First-principles data

r²SCAN gives interfacial antimony impurity on silicon lattice sites, ScSi(010) on Si(001) (0.42×10¹⁴ per cm²) (remark: an idealized interface; this method failed its lab check) a solute segregation energy ΔE<sub>seg</sub> referenced to a bulk-like site in Si of -0.77 eV and an energy to transfer the dopant from the ScSi interior to the interface of -0.04 eV.